- AsI3 (P-31m), sheet, 4 layers: HSE06+D3(BJ) E_vac − E_CBM 3.93 eV
- (001) W₂Mo surface (I4/mmm, tetragonal), d_slab = 14.2 Å: DFT-PBEsol E_surf 4.34 J m-2
- α-cristobalite SiO2 (P41212), (001) surface, 5.1 Å film: DFT (LDA) E_surf 2.29 J m-2 [measured: SiO2 (amorphous): mean surface energy = 0.26 J/m² (296 K, total surface energy (enthalpy), heat of solution)]
- ordered Mg₀.₅Zn₀.₅O (R-3m, rhombohedral): r2SCAN+D3(BJ)-ATM enthalpy of formation -2.29 eV/atom
- Ta6InSn (Pm-3), neutral In vacancy, 32-atom cell, from the pure elements: PET-MAD-S 1.6 (machine-learned potential) defect formation energy 3.82 eV
- tetragonal AgInSe₂, substitutional magnesium impurity at the silver site, substituted fraction x = 1/8: DFT (r2SCAN) cell parameter a 6.138 Å, lattice parameter c 12.03 Å, average of the 4 shortest interatomic distances from the doping site 2.613 Å, ΔV_atom/V_atom 0.842 %
- 2H-SnS₂, free-standing 2D crystal, thickness of 3 layers: revTPSS ionization energy 6.75 eV [measured: SnS2 (P-3m1): ionisation energy = 6.44 eV (single crystal, 300 K, slight surface contamination, possible band bending, XPS)]
- Ni₃Ga₄ (C2/m, monoclinic): WC density of states N(E) averaged over approximately EF ± 0.2 eV 0.473 states/eV per atom
- SnAsSe₃, substitutional gallium impurity at the tin site in a sheet, substituted fraction x = 1/6: hybrid DFT (HSE06) (remark: doubtful: the step to a band edge, which was taken from another method's bands, may not hold here) theoretical E_gap (HOMO-LUMO) 0.000 eV
- (100) Bi₂Se₃ surface (Pnma, orthorhombic), d_slab = 17.5 Å: WC ionization energy 5.27 eV
- (100) ordered Cd₀.₅Hg₀.₅S surface (Pmn2₁, orthorhombic), d_slab = 8.3 Å: RPBE (remark: doubtful: it includes the strain energy of another functional's geometry) E_surf 0.11 J m-2
- TaMoN2 (P-3m1), neutral Ta-on-Mo antisite (site 1 of 2), 32-atom cell, from the pure elements: DFT-PBE defect formation energy -1.05 eV
- (110) ordered Cd₀.₅Zn₀.₅O surface (P4/mmm, tetragonal), d_slab = 9.1 Å: DFT-PBEsol avg. NN distance rNN 2.165 Å, slab thickness d between the centres of the outermost atoms 7.005 Å, minimum distance between any two atoms 2.062 Å
- (11-20) CuPt-ordered InAs₀.₅Sb₀.₅ surface, d_slab = 11.1 Å: DFT-PBEsol E_vac − E_CBM 4.24 eV
- Ge₇SeTe₆ (R3, rhombohedral), neutral germanium monovacancy (site 3 of 3), 28-site supercell: SCAN theoretical maximum gap around the Fermi energy 0.703 eV, theoretical E_gap (HOMO-LUMO) 0.000 eV
- Ta₂NbVO₁₀ (Pm, monoclinic): DFT-PBEsol enthalpy of formation -2.64 eV/atom